DFT results

Hg₃TeSe₂ (010) in Cc by r2SCAN+rVV10 -> specific surface energy 0.26 J m⁻²
TiGaGe in Cmcm by r2SCAN with the coupling to phonons -> r2SCAN Sommerfeld coefficient 4.97 mJ/(mol K²)
FeTi2O5 in Cmcm by Boltzmann equation in r2SCAN+U (remark: without scattering by spins) -> ratio of maximum to minimum directional lattice thermal conductivity at 300 K from the Boltzmann transport equation with r2SCAN+U 1.12, r2SCAN+U BTE phonon thermal conductivity κph in the direction of poorest heat conduction at 300 K 7.42 W/(m K), orientation-averaged phonon thermal conductivity at T = 300 K from r²SCAN+U Boltzmann transport calculations 7.77 W/(m K), r2SCAN+U direction-averaged lattice thermal conductivity κL for 50 nm grains at 300 K 4.2 W/(m K)
ordered Mg₀.₅Hg₀.₅Se₀.₅S₀.₅ in P3m1 by TASK -> calculated energy gap 1.48 eV
B2 CoAl in Pm-3m, (211) surface by r2SCAN+rVV10 -> work function Φ 4.63 eV
thortveitite (scandium disilicate) in C2/m, temperature: 300, mass of: Sc, mass: 114.8 by Boltzmann equation in r2SCAN, with Sc's mass set to 114.8 -> Tr(κph)/3 at T = 300 K from the phonon Boltzmann equation at the r2SCAN level, with one atomic species assigned a different mass 8.62 W/(m K), lattice thermal conductivity along the most conductive direction at 300 K (BTE, r2SCAN, atomic mass of one element changed) 9.24 W/(m K), lattice thermal conductivity along the least conductive direction at 300 K (BTE, r2SCAN, one element's atomic mass modified) 7.50 W/(m K), κL,max/κL,min at 300 K (r²SCAN, BTE, mass of one element modified) 1.23, mean phonon thermal conductivity of the isotopically pure crystal at 300 K from the Boltzmann transport equation in r2SCAN, with the mass of one element altered 8.63 W/(m K), average phonon linewidth-to-frequency ratio at 300 K from the r2SCAN Boltzmann transport equation with the mass of one element modified 1.72 %
ordered ScSe₀.₅S₀.₅ in R3m by DFT (r2SCAN) -> bulk elastic modulus 97 GPa
CuAl₅S₈ in F4̄3m by r2SCAN+rVV10 -> formation energy from the elements -1.20 eV/atom
In₄Sb₂Se₉ in P3̄c1 by AMSET without the carriers' screening of phonons (r2SCAN's bands fitted to HSE06's, with spin-orbit coupling) -> Fröhlich scattering fraction for electrons in the impurity-free crystal at 300 K 99 %, AMSET peak σS² along the most favourable axis divided by σS² along the least favourable axis at equal n-type doping and 300 K 1.2, maximum n-type power factor along the best axis at 300 K (AMSET) 3.4 μW/(cm K²), n-type electrical conductivity from AMSET at a carrier density of 10¹⁹ cm⁻³ and T = 300 K 323 S/cm, μe (n = 10¹⁹ cm⁻³, 300 K, AMSET) 201 cm²/(V s)
MgSn2As2 in Cmc21 by r2SCAN+rVV10 -> average volume per atom 26.4 Å3/atom
Cu₆ZnGe in P6̄m2 by DFT (r2SCAN) -> formation energy from the elements -0.03 eV/atom
Ba₂ZnO₃ in C2/c by r2SCAN+rVV10 -> shear modulus μ 38 GPa, Young modulus 101 GPa
ScNiSn in Pnma by DFT (r2SCAN) -> hyperbolic bandwidth 0.00 eV, metric chroma (C*) 2, perceptual lightness L* 74, CIELAB red–green component -1, yellowness (b*) 2, lowest plasma energy Ep over electric-field directions 3.12 eV
AgCd₂InS₄ in Cm by r2SCAN+rVV10 -> calculated lowest direct bandgap 0.56 eV
NiGaAlO₄ in Imma, gap: G0W0, wavelength: 248, period: 100, width: 30, height: 150 by r2SCAN with the gap of VASP's G0W0@r2SCAN, with independent particles -> film refractive index at 248 nm 2.19, imaginary refractive index k of the film at 248 nm 0.30
aluminate sodalite Sr₄Al₆O₁₂S by hybrid DFT (HSE06) -> calculated energy gap 4.45 eV
YSc2N3 in Immm by G0W0 with spin-orbit coupling -> calculated energy gap 1.13 eV
YRh2 in Fd-3m by r2SCAN, with independent particles -> imaginary refractive index k of the film at 365 nm 3.07, film refractive index at 365 nm 1.89
Li₂MgGeTe₄ in I4̄ by hybrid DFT (HSE06) -> static dielectric constant κ 7.9
bismuth zinc oxyborate in Pba2 by hybrid DFT (HSE06) -> calculated lowest direct bandgap 3.97 eV, ρ 6.97 g/cc, decomposition energy ΔEd (compound minus competing phases) -8 meV/atom [lab value: density 7.036 g/cm³ (orthorhombic, single crystal)]
Tl2HgSnS4 in I-42m by hybrid DFT (HSE06) -> electron Fermi-surface complexity factor calculated with the HSE06 hybrid functional 1.1, HSE06 conduction-band effective mass in the light-mass direction 0.35 m₀, me* (HSE06, heaviest direction) 0.71 m₀, HSE06 minimum direct CB1–CB2 splitting near the CBM 1.53 eV, assured electron Fermi-surface complexity factor Nv*K* at the HSE06 level 1.1, assured HSE06 electron DOS effective mass 0.55 m₀
LiBO2 in I-42d by Boltzmann equation in r2SCAN -> coherence fraction κC/(κP + κC) at 300 K from r2SCAN BTE calculations 1.34 %, κL anisotropy (max/min) at 300 K from the r²SCAN phonon BTE 1.09, lattice contribution to the thermal conductivity along the least conducting axis at 300 K, calculated by solving the BTE with the r²SCAN functional 34.55 W/(m K), average frequency-normalised phonon linewidth at 300 K (Boltzmann transport, r2SCAN) 0.78 %, average lattice thermal conductivity at 300 K from the Boltzmann transport equation with r2SCAN 35.58 W/(m K)
PrAgSb₂ in P4/nmm by DFT (r2SCAN) -> formation energy from the elements -0.79 eV/atom
Sc₆WO₁₂ in R3̄ by hybrid DFT (HSE06) -> calculated lowest direct bandgap 4.83 eV, calculated Eg^SOC 4.62 eV